We ran r2SCAN on orthorhombic LuScNi2Ga4 (#38) and found that its volume is 15.8 Å³/atom.

We ran r2SCAN on monoclinic Ni2Ag2Cu3Al3 (#8) (external pressure of 12 GPa) and found that its density of states within about 0.2 eV of the Fermi level is 0.350 states/eV per atom.

We ran SOGGA11 on V2CrMn (Fm-3m) and found that its elastic constant C44 is 67.04 GPa, its Poisson's ratio (Hill average) is 0.305, its longitudinal speed of sound in a polycrystal is 6.845 km/s, its transverse speed of sound in a polycrystal is 3.627 km/s and its elastic Debye temperature is 516.0 K.

We ran PBEsol on cubic Fe2Pt (#227) (noncoplanar tetrahedral spin state) and found that its net magnetic moment is 0.00 μB/atom.

We ran ωB97X on Mg2Hg4SSe5 (P3m1) (-3% biaxial strain in the (0001) plane, other dimensions held) and found that its theoretical band gap is 4.63 eV.

We ran vdW-DF3-opt2 on rhombohedral Y2GeCl2 (#166) and found that its volume is 25.8 Å³/atom.

When trigonal SrHfN2O8 (#147) is calculated with PBEsol, the volume is 11.4 Å³/atom.

We ran r2SCAN on Rb2Li2ZrTe4 (C222) and found that its volume is 36.5 Å³/atom.

We ran PBEsol on rhombohedral Ga4Al3N2As5 (#160) and found that its theoretical band gap is 0.00 eV.

We ran rev-vdW-DF2 on rhombohedral magnesium cyanamide (MgCN2) (#166) (under uniaxial strain of -1% in the [0001] direction) and found that its mean electron effective mass is 0.95 m_e.

We ran PET-OMAD-S (machine-learned potential) on monoclinic InGa5P2As4 (#6) (+2.4% biaxial strain parallel to (001)) and found that its volume is 23.5 Å³/atom.

We ran GLLB-SC on monoclinic GeH3BCl5NSi (#11) and found that its hole mass (harmonic mean over directions) is 3.278 m_e.

We ran TPSS on trigonal Li14P2N6O3 (#147) and found that its mean electron effective mass is 0.63 m_e.

We ran PBEsol on orthorhombic CoPdFe (#44) and found that its volume is 12.3 Å³/atom.

When tetragonal Zr3Rh2Pt (#123) is calculated with r2SCAN, the formation energy is -0.86 eV/atom.

When monoclinic Sr2InBiO2Te3 (#8) is calculated with HSE06, the density is 5.966 g/cm³, the mean distance to the nearest neighbour is 2.451 Å, the lattice constant a is 14.24 Å, the lattice constant b is 4.194 Å, the lattice constant c is 10.25 Å and the β of the conventional cell is 123.8 °.